First-principles data

cristobalite-type BPO4 (space group I-4) by RPBE (remark: doubtful) => hole effective mass (harmonic mean over directions) 3.888 mₑ
GaInSc2O6 (space group R3), ε_biax = +0.5% in the (0001) plane by GGA-PBEsol (remark: doubtful) => hole effective mass (harmonic mean over directions) 2.270 mₑ
Mg3Zn5Te8 (space group Pm) by GGA-PBE => hole effective mass (harmonic mean over directions) 0.306 mₑ
Mg2GeSiN4 (space group Pc), +4.5% shear strain between [100] and [010] by GGA-PBEsol => hole effective mass (harmonic mean over directions) 1.689 mₑ, E_strained − E_unstrained 5.439 meV/atom, τ 3.448 GPa
AlAgK2Cl6 (space group Fm-3m), ε_biax = +1.6% in the (001) plane by GGA-PBEsol => hole effective mass (harmonic mean over directions) 0.995 mₑ
WO3 (space group Cmcm), -2% uniaxial strain along [100] by r²SCAN (remark: doubtful) => hole effective mass (harmonic mean over directions) 1.575 mₑ
CuAu-ordered AlInAs2 (space group P-4m2), +2.4% biaxial strain in the (001) plane by rSCAN => hole effective mass (harmonic mean over directions) 0.159 mₑ
Al5Sb4Bi (space group R3m) by GGA-PBE => hole effective mass (harmonic mean over directions) 0.119 mₑ